[HSE06 on r2SCAN+rVV10 geometries] Hf0.5Zr0.5O2 in the tetragonal P42/nmc structure with Mg replacing 3.12% of the cations, charge-balanced by vacancies on 1.56% of the O sites, epitaxially strained to the (111) plane of the polar phase at +1% biaxial strain, in its own lowest-energy orientation, single Zr16Hf15MgO63 SQS (remark: not checked against measurements; the tetragonal cell is distorted, and is tetragonal only on average): calculated VBM–CBM gap (counting any defect levels) = 5.75 eV
[HSE06 on r2SCAN+rVV10 geometries] La-doped layered hexagonal AlN (8.33% of cation sites, layers held flat), in-plane lattice fixed to that of wurtzite (0001) at +2% biaxial strain, one Al44La4N48 special quasirandom structure (remark: this method missed its lab check): calculated VBM–CBM gap (counting any defect levels) = 3.54 eV
[DD-PBE0 on r2SCAN+rVV10 geometries] rutile-phase TiO2 containing 2 Mg and 4 Ta in place of Ti atoms per 12 formula units, lowest arrangement found, stress-free, space group Cmmm (remark: not checked against measurements): calculated VBM–CBM gap = 3.65 eV
[HSE06 on r2SCAN+rVV10 geometries] polar Pca2₁ ZrO2 with cation-site fractions of 12.5% Gd and 12.5% Ta, stress-free boundary conditions, one quasirandom Zr24Gd4Ta4O64 simulation cell, whole-cell polarization switching that swaps polar and spacer layers (remark: 4f levels left out): calculated VBM–CBM gap (at the transition state) = 5.37 eV
[DFT (r2SCAN)] non-polar orthorhombic (Pbcn) Hf0.5Zr0.5O2 with Lu on 12.5% of the cation sites and Ta on 12.5% of the cation sites, stress-free, one quasi-random Hf12Zr12Lu4Ta4O64 cell (remark: not checked against measurements): calculated VBM–CBM gap (counting any defect levels) = 4.51 eV
[DFT-LDA] 1L-SnTe in the SnS-type phase, armchair lattice constant changed by +2%, zigzag unchanged, internal coordinates relaxed from a polar input structure (remark: not checked against measurements): calculated VBM–CBM gap = 0.47 eV
[DD-PBE0 on r2SCAN+rVV10 geometries] Al-doped rutile TiO2 with 2 Al replacing Ti and 2 interstitial H per 8 formula units, lowest-energy configuration found, zero stress, space group P1 (remark: not checked against measurements): calculated VBM–CBM gap = 3.98 eV
[hybrid DFT (HSE06)] monoclinic (P21/c) HfO2 with Al on 12.5% of the cation sites and compensating vacancies on 3.12% of the O sites, stress-free, one quasi-random Hf28Al4O62 cell (remark: not checked against measurements): calculated VBM–CBM gap (counting any defect levels) = 5.54 eV
[HSE06 on r2SCAN+rVV10 geometries] m-Hf0.5Zr0.5O2 (space group P21/c) with substitutional La at 12.5% and Ce at 6.25% of cation sites plus charge-compensating vacancies at 3.12% of O sites, fully relaxed, single Hf13Zr13La4Ce2O62 SQS (remark: not checked against measurements): calculated VBM–CBM gap (counting any defect levels) = 3.78 eV
[DFT (r2SCAN)] cation–anion co-doped tetragonal ZrO2 (P42/nmc) with La on 6.25% of cation sites and H on 3.12% of anion sites, fully relaxed, single Zr30La2O62H2 SQS (remark: not checked against measurements): calculated VBM–CBM gap (counting any defect levels) = 4.28 eV
[HSE06 on r2SCAN+rVV10 geometries] polar orthorhombic HfO2 (space group 29) with cation-site Be at 6.25% and compensating O vacancies on 3.12% of the O sublattice, stress-free, one Hf30Be2O62 SQS, homogeneous ferroelectric reversal, oxygen shifting across the cation planes via the Pbcm phase: calculated VBM–CBM gap (at the transition state) = 5.19 eV
[DFT-LDA] perovskite KNbO3, (001) film at -1% biaxial strain, space group P4mm (remark: not checked against measurements; functionals give different space groups): calculated VBM–CBM gap = 1.58 eV
[DFT (PBEsol)] Zn/V co-substituted AlN in the layered hexagonal phase, kept flat, with cation-site fractions of 8.33% and 4.17%, respectively, fully relaxed, single Al42Zn4V2N48 SQS (remark: the same calculation in HSE06 missed its lab check): calculated VBM–CBM gap (counting any defect levels) = 0.45 eV
[HSE06 on r2SCAN+rVV10 geometries] wurtzite GaN alloyed with Zn and Zr at 4.17% and 4.17% of the cation sites, respectively, fully relaxed, single Ga44Zn2Zr2N48 SQS (remark: this method missed its lab check): calculated VBM–CBM gap (counting any defect levels) = 3.12 eV
[DFT-LDA] polar orthorhombic Hf0.5Zr0.5O2 (space group 29) with cation-site Bi at 12.5% and compensating O vacancies on 3.12% of the O sublattice, fully relaxed, single Hf14Zr14Bi4O62 SQS (remark: not checked against measurements): calculated VBM–CBM gap (counting any defect levels) = 2.43 eV
[DFT (PBEsol)] tetragonal (P42/nmc) Hf0.5Zr0.5O2 with Sc on 18.8% of the cation sites and compensating vacancies on 4.69% of the O sites, stress-free, one quasi-random Hf13Zr13Sc6O61 cell (remark: not checked against measurements; the tetragonal cell is distorted, and is tetragonal only on average; nearer to cubic than to tetragonal): calculated VBM–CBM gap (counting any defect levels) = 3.92 eV
[optB86b-vdW] stack of α-In2Se3-type Ga2Se3 (fourfold side up), α-In2Se3-type Ga2Se3 (fourfold side down) and α-In2Se3-type Ga2Se3 (fourfold side down) (bottom to top) in AcBbA BcCaB CaAbC stacking, stacking listed bottom to top, anions in uppercase (remark: not checked against measurements; rough, as the gap is nearly or fully closed; a negative gap means that bands overlap): calculated VBM–CBM gap = -0.01 eV
[DFT (PBEsol)] polar Pca2₁ orthorhombic ZrO2, (001) film, εxx = εyy = +3% (remark: not checked against measurements): calculated VBM–CBM gap = 3.91 eV
[DFT (PBEsol)] La-doped wurtzite AlN with La on 16.7% of cation sites, fully relaxed, single Al40La8N48 SQS (remark: the same calculation in HSE06 missed its lab check): calculated VBM–CBM gap (counting any defect levels) = 2.26 eV
[DFT (PBEsol)] wurtzite AlN alloyed with Mg and Hf at 8.33% and 8.33% of the cation sites, respectively, (0001) film, εxx = εyy = +2%, single SQS cell (Al40Mg4Hf4N48) (remark: the same calculation in HSE06 missed its lab check): calculated VBM–CBM gap (counting any defect levels) = 2.64 eV
[HSE06 on r2SCAN+rVV10 geometries] tetragonal (P42/nmc) ZrO2 co-doped with 6.25 at.% La and 6.25 at.% Ta (cation basis), epitaxially strained to the (001) plane of the polar phase at -2% biaxial strain, in its own lowest-energy orientation, single Zr28La2Ta2O64 SQS (remark: not checked against measurements): calculated VBM–CBM gap (counting any defect levels) = 5.41 eV
[DFT (r2SCAN)] wurtzite Al0.67Sc0.33N with La on 12.5% of the cation sites, stress-free, one quasi-random Al26Sc16La6N48 cell (remark: the same calculation in HSE06 missed its lab check): calculated VBM–CBM gap (counting any defect levels) = 2.83 eV
[hybrid DFT (HSE06)] monoclinic (P21/c) ZrO2 with Sc on 6.25% of the cation sites, compensating vacancies on 1.56% of the O sites and uncompensated vacancies on 1.56% of the O sites, stress-free, one quasi-random Zr30Sc2O62 cell (remark: not checked against measurements): calculated VBM–CBM gap (counting any defect levels) = 2.29 eV
[HSE06 on r2SCAN+rVV10 geometries] antipolar orthorhombic (Pbca) Hf0.5Zr0.5O2 with Ga on 6.25% of the cation sites and compensating vacancies on 1.56% of the O sites, clamped to the polar phase's (001) plane at +2% biaxial strain, in its own lowest orientation, one quasi-random Hf15Zr15Ga2O63 cell (remark: not checked against measurements): calculated VBM–CBM gap (counting any defect levels) = 5.24 eV
[HSE06 on r2SCAN+rVV10 geometries] rock salt AlN with Y on 50% of the cation sites, stress-free, one quasi-random Al24Y24N48 cell (remark: this method missed its lab check): calculated VBM–CBM gap (counting any defect levels) = 2.41 eV
[HSE06 on r2SCAN+rVV10 geometries] polar orthorhombic Hf0.5Zr0.5O2 (space group Pca2_1) with 6.25% of the cations replaced by V and 3.12% of the anions replaced by N, stress-free, one Hf15Zr15V2O62N2 SQS, homogeneous ferroelectric reversal, oxygen shifting across the cation planes via the Pbcm phase: calculated VBM–CBM gap (at the transition state) = 3.78 eV
[HSE06 on r2SCAN+rVV10 geometries] polar orthorhombic (Pca21) ZrO2 with N on 3.12% of the anion sites and compensating vacancies on 1.56% of the O sites, stress-free, Zr32O61N2 cell, lowest unconstrained path found for polarization reversal in 32 formula units: calculated VBM–CBM gap (at the transition state) = 4.85 eV
[DD-PBE0 on r2SCAN+rVV10 geometries] superlattice built from repeated rutile TiO2/ZrO2 (110) bilayers, alternating 1 and 3 cation layers, zero stress, space group Pm (remark: not checked against measurements): calculated VBM–CBM gap = 4.36 eV
[HSE06 on r2SCAN+rVV10 geometries] orthorhombic antipolar ZrO2 (space group No. 61, Pbca) containing magnesium on 3.12% of its cation sites and charge-balancing oxygen vacancies on 1.56% of its O sites, epitaxially strained to the (111) plane of the polar phase at +1% biaxial strain, in its own lowest-energy orientation, single Zr31MgO63 SQS (remark: not checked against measurements): calculated VBM–CBM gap (counting any defect levels) = 5.16 eV
[DFT (PBEsol)] polar orthorhombic (Pca21) ZrO2 with Ce on 6.25% of the cation sites, (111) film at +2% biaxial strain, one quasi-random Zr30Ce2O64 cell (remark: not checked against measurements): calculated VBM–CBM gap (counting any defect levels) = 2.03 eV
[HSE06 on r2SCAN+rVV10 geometries] wurtzite AlN alloyed with Zn and Ta at 16.7% and 8.33% of the cation sites, respectively, cell relaxed to zero stress, single Al36Zn8Ta4N48 SQS, all units switched together via the layered hexagonal phase: calculated VBM–CBM gap (at the transition state) = 1.79 eV
[HSE06 on r2SCAN+rVV10 geometries] GaSe-type GaTe monolayer on a polar α-In2Se3 monolayer, 1×1 on 1×1 cells, the polar layer strained to fit, the polar layer's dipole away from GaSe-type GaTe, which lies on its sixfold side (remark: not checked against measurements): calculated VBM–CBM gap = 0.48 eV